LiTlO in P63mc by HSE06+D3 => volumetric mass density 7.769 g/cc, ⟨d_NN⟩ 2.156 angstrom, a-axis length 3.271 angstrom, length of lattice vector c 10.49 angstrom, shortest distance between thallium and a neighbouring atom 2.468 angstrom
Ga2AlN2As in P3m1 by PET-MAD-S 1.6 (machine-learned potential) => VRH shear modulus G 58.16 GPa, Young's modulus (Voigt–Reuss–Hill average) 151.9 GPa, c11 196.8 GPa, c12 84.32 GPa, c13 87.75 GPa, c33 270.6 GPa
Co2Ni2PtSi10 in R3m by MACE-MPA-0 (machine-learned potential) => c44 42.31 GPa, ν_H 0.372, isotropic aggregate V_P 6.428 km/s, polycrystalline shear wave velocity 2.898 km/s, Debye temperature derived from elastic moduli 405.9 K
Al4Co3Cu in P4/mmm by revTPSS => calculated band gap 0.00 eV